Simulation summary

DFT (PBE) run on NdMo2Si2C (P4/mmm, #123), spin-restricted finished: density = 6.94 g/cm³, states at Fermi level = 0.52 per eV per atom
DFT (PBE) run on PtIn2 (Fm-3m, #225) finished: formation energy = -0.47 eV per atom
r2SCAN+D4 run on CdMoTeO6 (P-421m) finished: computed band gap = 3.52 eV; vs expt.: band gap = 3.59 eV (tetragonal)
r2SCAN+rVV10 run on ThZrSb (P4/nmm, #129) finished: density = 9.16 g/cm³, energy above competing phases = -44 meV/atom, cohesive energy = 5.84 eV/atom, states at Fermi level = 0.59 per eV per atom
r2SCAN meta-GGA run on TcI2Cl2 (P2/c, #13) finished: volume = 34.6 Å³ per atom
DFT (PBE) run on GdHO (Pnma) finished: volume = 12.8 Å³ per atom
r2SCAN+U+rVV10 run on WOF3 (C2, #5) finished: volume = 12.9 Å³ per atom
r2SCAN meta-GGA run on HfNbBe2B2 (P63/mmc, #194) finished: formation energy = -0.68 eV per atom